compound & theory & remark & standard deviation across samples of the long-range diffusion barrier starting from the lowest-energy site, charge +1 [eV] \\
\hline
a-In-Ga-O (In:Ga = 1:1) containing an H_i defect & DFT (r2SCAN) & a learned potential made the glass; the activation energy is too high, to judge by measurements & 0.13 \\
interstitial H in amorphous InGaZnO$_4$ (cooling rate of 3 × 10¹² K/s) & HSE06 (relaxed in HSE06) & a learned potential made the glass; the activation energy is too high, to judge by measurements & 0.08 \\